First-principles data

Formula & Space group & Case & Theory & D(E) averaged from about 0.4 eV below to about 0.4 eV above E$_F$ [states/eV per atom] \\
\hline
PtSeTe & P3m1 & - & r2SCAN meta-GGA & 0.297 \\
pyrite-type PtSb$_2$ & - & Sb$_{\mathrm{i}}$[0] center, 48-atom cell & DFT (PBE) & 0.288 \\
Ti3Se4Te2 & P-3m1 & Sb substituting for Te, 1 in 8 & r2SCAN+rVV10 & 0.369 \\
NbWS$_4$ & P-6m2 & Cl$_{\mathrm{S}}$ center (next to 3 W), under +3% of biaxial strain in the (0001) plane, 6.25% Cl & PBE+D3(BJ) & 0.424 \\